Computed values

At the r²SCAN level, an ordered AgGeSbSe2.5S0.5(010) slab (Pc) shows an IP of 5.30 eV.